| crystal | space group | case | functional | remark | surface energy per unit area [J m-2] | experiment |
|---|---|---|---|---|---|---|
| B4C4CaPb(1 0 0) slab | I422 | film thickness 10.8 Å | MACE-MPA-0 (machine-learned potential) | - | 2.14 | - |
| rock-salt HRb(0 0 1) slab | Fm-3m | film thickness 11.9 Å | PET-OMAD-S (machine-learned potential) | - | 0.13 | - |
| PdPtSi2(1 0 0) slab | Pmn21 | film thickness 3.6 Å | PET-MAD-S 1.6 (machine-learned potential) | - | 1.29 | - |
| CSi(11-20) slab | P3m1 | film thickness 4.6 Å | Tersoff (force field) | - | 2.34 | CSi (hexagonal, P63mc): mean surface energy 3 J/m² |
| CaF4Zn(0 1 0) slab | Cmmm | film thickness 3.5 Å | PET-MAD-S 1.6 (machine-learned potential) | - | 0.77 | - |
| NaLiO8Cl2 | Amm2 | (010) surface, 10.2 Å film | GGA-PBE | - | 0.08 | - |
| α-quartz O2Si(0001) slab | - | film thickness 7.3 Å | PBE+D3(BJ) | doubtful: it includes the strain energy of another functional's geometry | 2.37 | O2Si (quartz, P3121): mean surface energy 0.78 J/m² (powder) |
| CuNi2Sn(0 0 1) slab | Cmcm | film thickness 6.5 Å | GGA-PBE | - | 1.15 | - |
| B2CoV(1 0 0) slab | I-4m2 | film thickness 5.9 Å | r²SCAN | - | 3.92 | - |
| In2AlAs3 | Cc | (010) surface, 6.4 Å film | MACE-MPA-0 (machine-learned potential) | - | 0.53 | - |
| O5TiW(1 0 0) slab | Pmn21 | film thickness 7.6 Å | LDA | doubtful: it includes the strain energy of another functional's geometry | 0.75 | - |
| C49 Si2Ti(0 0 1) slab | - | film thickness 8.9 Å | r²SCAN | - | 1.69 | - |
| AsPRu2(0 1 0) slab | Pmn21 | film thickness 5.6 Å | PW91 | doubtful: it includes the strain energy of another functional's geometry | 1.71 | - |
| NbO4V(1 0 0) slab | P-421m | film thickness 7.0 Å | LDA | doubtful: it includes the strain energy of another functional's geometry | 1.40 | - |
| Cs2SnBr2I4 | I4/mmm | (101) surface, 6.8 Å film | vdW-DF2 | doubtful: it includes the strain energy of another functional's geometry | 0.15 | - |
| CuKS2(1 0 0) slab | Cmcm | film thickness 10.8 Å | PBEsol+D3(BJ) | doubtful: it includes the strain energy of another functional's geometry | 0.41 | - |